Calculated properties

We ran HSE06 on the (110) surface of CaLaYAg (space group P4mm) (7.7 Å film) and found that its electron work function is 2.8 eV.
We ran vdW-DF3-opt2 on a (001)-oriented surface of Bi2CaO4 (space group C2/m, #12) (12.2 Å film) (remark: doubtful: it includes the strain energy of another functional's geometry) and found that its surface energy per unit area is 0.3 J m-2.
We ran PBE0-1/3 on germanium incorporated on the phosphorus sublattice (Ge_P) (site 2 of 2) in Al6As3GaP4 (space group Imm2, #44) (1 in 8) (remark: doubtful) and found that its total magnetic moment per cell is 0.500 μB and its highest spin moment of any atom is 0.103 μB.
When Sc8Ta (space group I4/mmm) is calculated with SOGGA (remark: doubtful: it includes the strain energy of another functional's geometry), the formation energy is 0.1 eV atom⁻¹.
When a neutral Co vacancy (next to 6 Co and 6 Cu) in Co4NiCu3 (space group R-3m) (32-atom cell) is calculated with PBEsol+DMFT, the largest long-lived d-shell local moment in the paramagnetic state is 1.080 μB and the maximum equal-time d-shell moment is 1.675 μB.
We ran SOGGA on a (110)-oriented surface of AuGaSr4 (space group P4/mmm, #123) (10.9 Å film) and found that its electron work function is 2.6 eV.
We ran r2SCAN on a (0001)-oriented surface of Mg3Zr4 (space group P63/m, #176) (9.9 Å film) and found that its surface energy per unit area is 1.3 J m-2.
When calcium incorporated on the magnesium sublattice (Ca_Mg) in AsMgPSn (space group I212121, #24) (1 in 10) is calculated with HSE06 (remark: doubtful: it includes the strain energy of another functional's geometry), the energy of substitution is -0.3 eV.